DFT results

Ca2ScIn3O8 in Cm, no. 8 / r2SCAN / volume 12.4 Å³ per atom
Rh2Ni3 in Immm, no. 71, (001) surface, 6.4 Å thick film / WC / density of states within about 0.2 eV of the Fermi level 1.967 states/eV per atom / spin polarisation near the Fermi level -40.46 % / largest spin moment on one atom 0.817 μB
V2S in P4/nmm, no. 129, two-dimensional (2D) nanosheet, 3-layer-thick film / r2SCAN / work function 4.36 eV
wakefieldite (yttrium orthovanadate), yttrium-site platinum (Pt_{Y}), 1/6 substitution / HSE06 / lattice constant a 7.170 Å / lattice constant c 6.250 Å / mean distance from the doped site to its 8 nearest neighbours 2.586 Å / change in volume per atom 1.073 %
Ta2Mo5 in R-3m, no. 166, (10-11) surface, 7.6 Å thick film / HSE12s / work function 3.99 eV
skutterudite BaPt4Ge12, platinum-site zinc (Zn_{Pt}), 1/8 substitution / r2SCAN / density of states within about 0.4 eV of the Fermi level 0.455 states/eV per atom
TeSe in P212121, no. 19, (010) surface, 16.4 Å thick film / r2SCAN (remark: doubtful) / density of states within about 0.2 eV of the Fermi level 0.279 states/eV per atom
WMoSeTe3, neutral tellurium-site vacancy (V_{Te}) (site 1 of 3) in a sheet, supercell size: 36 atoms / WC (remark: doubtful) / electron affinity 4.26 eV
CoNi5 in P4/mmm, no. 123 / r2SCAN / density of states within about 0.2 eV of the Fermi level 1.082 states/eV per atom / spin polarisation near the Fermi level -73.67 % / largest spin moment on one atom 1.916 μB
AuSb2S2 in P-1, Zn substituting for Au, 1 in 6 / HSE12s / density of states within about 0.4 eV of the Fermi level 0.199 states/eV per atom
Pb3TiO5 in P21 / PBEsol / bulk modulus 22 GPa
Ag7Sn in Fm-3m, no. 225, neutral tin-site vacancy (V_{Sn}), supercell size: 32 atoms / r2SCAN / mean outward shift of the defect site's first shell of neighbours -0.078 Å / largest shift of a host atom 0.078 Å